First-principles data

crystal & method & remark & result \\
\hline
P42/mmc PtS(101) on Fd-3m Si(111) & r2SCAN+rVV10 & - & work of separation per unit area 2.39 J m-2; minimum interfacial distance 2.19 Å; interfacial dipole 0.577 eV \\
rhombohedral BaGeF6(11-20)/rhombohedral KLaTe2(01-12) heterojunction, coincidence cell 2 & r2SCAN+rVV10 with HSE06 band edges & - & VBO (film relative to the substrate) -5.45 eV; CBO (film relative to the substrate) 1.15 eV \\
Fm-3m PtIn2(111) on R-3m Ba2NF(0001) & r2SCAN+rVV10 & this method failed a lab check: work of separation & work of separation per unit area 0.703 J m-2 \\
β-Al0.5Ga1.5O3–β-AlGaO3 heterointerface on a (010) β-Ga2O3 substrate & a dielectric-dependent hybrid + spin-orbit coupling & - & CBO (second layer relative to the first layer) 0.598 eV; theoretical Eg(first layer) 5.44 eV; theoretical Eg(second layer) 6.12 eV \\
trigonal MgI2(0001)/orthorhombic CuSbS2(001) heterojunction & r2SCAN+rVV10 with HSE06 band edges & - & VBO (film relative to the substrate) -1.77 eV; CBO (film relative to the substrate) 0.728 eV \\
film of tetragonal Ca4Bi2O(001) on cubic Ca3BiN(100) & r2SCAN+rVV10 & - & work of separation per unit area 1.08 J m-2; minimum interfacial distance 2.22 Å; interfacial dipole 0.578 eV \\
P-6m2 InSe(0001) on Fmmm Cs2P3(111) & r2SCAN+rVV10 with HSE06 band edges & - & VBO (film relative to the substrate) -1.10 eV; CBO (film relative to the substrate) -1.39 eV \\
film of cubic Cs2GeF6(111) on cubic SrCl2(111), coincidence cell 2 & r2SCAN+rVV10 & - & work of separation per unit area 0.131 J m-2; minimum interfacial distance 3.23 Å; interfacial dipole -0.0996 eV \\
film of rhombohedral AlF3(10-14) on trigonal Li2ZrF6(10-10), coincidence cell 2 & r2SCAN+rVV10 & - & work of separation per unit area 0.994 J m-2; minimum interfacial distance 1.76 Å; interfacial dipole 3.33 eV \\
film of cubic KBr(100) on tetragonal CuInS2(110), coincidence cell 2 & r2SCAN+rVV10 & - & work of separation per unit area 0.282 J m-2; minimum interfacial distance 2.77 Å; interfacial dipole -1.41 eV \\
TiO2(101) (anatase structure) covered by Pd(111) & r2SCAN+rVV10 & this method failed a lab check: a work of adhesion's change between two substrates & interface separation energy 0.930 J m-2; adhesion work (no more than twice the surface energy of the metal) 0.933 J m-2; Young contact angle θY 120 deg \\
hexagonal V2AlC(0001)/monoclinic AlGa3N4(010) [wurtzite (11-20)] interface & r2SCAN+rVV10 with HSE06 band edges & this method failed a lab check: a barrier's change between two metals on one substrate & barrier height ΦBn 0.526 eV; barrier height ΦBp 3.21 eV \\
film of cubic Nb(100) on cubic LaN(100) & r2SCAN+rVV10 & - & minimum interfacial distance 2.04 Å; interfacial dipole 1.23 eV \\
C2/c LuNbO4(110) on P-3m1 BaMg2Bi2(10-11), fit 2 & r2SCAN+rVV10 & - & work of separation per unit area 0.908 J m-2; minimum interfacial distance 2.03 Å; interfacial dipole -1.17 eV \\
ML antimonene on a HfN(100) electrode & r2SCAN+rVV10 & - & ideal work of separation (unrelaxed) 1.74 J m-2; out-of-plane spacing between the 2D layer and the electrode 2.96 Å; WF of the contact 2.30 eV; E_vac(with sheet) − E_vac(without sheet) 1.61 eV \\
MoN-terminated MoN(11−20) (δ-MoN type) covered by Pt3Sn(111) & r2SCAN+rVV10 & - & interface separation energy 3.09 J m-2; adhesion work (no more than twice the surface energy of the metal) 3.09 J m-2; Young contact angle θY 35.8 deg; vertical distance across the interface 2.09 Å \\
Sr5Ge3–Ge(001) interface & r²SCAN & - & specific interfacial energy 0.0348 J m-2 \\
cubic Al(100)/monoclinic Ta2O5(110) interface, coincidence cell 3 & r2SCAN+rVV10 with HSE06 band edges & this method failed a lab check: a barrier's change between two metals on one substrate & barrier height ΦBn 0.558 eV; barrier height ΦBp 4.13 eV \\
Al0.125Ga0.875Sb–Al0.0625Ga0.9375Sb heterointerface on a (001) GaSb substrate & HSE06 + spin-orbit coupling & - & CBO (second layer relative to the first layer) -0.0501 eV; VBO (first layer relative to the second layer) -0.0263 eV; theoretical Eg(first layer) 0.716 eV; theoretical Eg(second layer) 0.640 eV \\
film of cubic LaZn(100) on cubic Cu(100), coincidence cell 3 & r2SCAN+rVV10 & - & work of separation per unit area 3.06 J m-2; minimum interfacial distance 2.42 Å; Φ(film) − Φ(substrate) -0.521 eV \\
amorphous SiO2/HfO2 stack with an oxide layer whose cations are 50% barium and 50% niobium & r²SCAN & a learned potential made the glass & ΔVth -0.804 V; increase in stack thickness 3.20 Å; formation energy E_f per cation (crystalline oxide reference) -1.07 eV \\
film of cubic LuPd(110) on cubic AlP(110) & r2SCAN+rVV10 & this method failed a lab check: work of separation & work of separation per unit area 1.80 J m-2 \\
Fm-3m LaS(100) on Fm-3m VN(100) & r2SCAN+rVV10 & - & work of separation per unit area 1.51 J m-2; minimum interfacial distance 2.54 Å; Φ(film) − Φ(substrate) -1.73 eV \\
tetragonal Bi2O2Te(101)/hexagonal WSe2(0001) heterojunction, coincidence cell 2 & r2SCAN+rVV10 with HSE06 band edges & - & VBO (film relative to the substrate) 0.568 eV; CBO (film relative to the substrate) -0.646 eV \\
I4/mmm NbPd3(001) on Cm InGa3N4(010) [wurtzite (11-20)] & r2SCAN+rVV10 with HSE06 band edges & this method failed a lab check: a barrier's change between two metals on one substrate & barrier height ΦBn 0.215 eV; barrier height ΦBp 1.97 eV \\
film of TiO2(100) [P4_2/mnm] on rhombohedral IrF3(11-20) & r2SCAN+rVV10 & - & work of separation per unit area 2.69 J m-2; minimum interfacial distance 1.98 Å; interfacial dipole -0.948 eV \\
film of rhombohedral Mo3Te4(10-11) on cubic LaB6(111), coincidence cell 2 & r2SCAN+rVV10 & - & work of separation per unit area 0.772 J m-2; minimum interfacial distance 2.26 Å; Φ(film) − Φ(substrate) 1.14 eV \\
film of cubic La2Hf2O7(110) on tetragonal Cu2HgGeS4(110) & r2SCAN+rVV10 & - & work of separation per unit area 0.553 J m-2; minimum interfacial distance 1.90 Å; interfacial dipole -1.29 eV \\
film of cubic LiZnP(110) on tetragonal Pr2O2Te(101), coincidence cell 2 & r2SCAN+rVV10 & - & work of separation per unit area 1.00 J m-2; minimum interfacial distance 1.86 Å; interfacial dipole 2.04 eV \\
tetragonal Mo5Si3(110)/trigonal BaMg2Sb2(0001) interface & r2SCAN+rVV10 with HSE06 band edges & this method failed a lab check: a barrier's change between two metals on one substrate & barrier height ΦBn 0.512 eV; barrier height ΦBp 0.654 eV \\
film of orthorhombic GdGaO3(001) on tetragonal CuGaSe2(110) & r2SCAN+rVV10 & - & work of separation per unit area 1.27 J m-2; minimum interfacial distance 1.90 Å; interfacial dipole -1.03 eV \\
Fm-3m TiN(100) on F-43m ScPtSb(100) & r2SCAN+rVV10 & - & minimum interfacial distance 2.05 Å; interfacial dipole -1.21 eV \\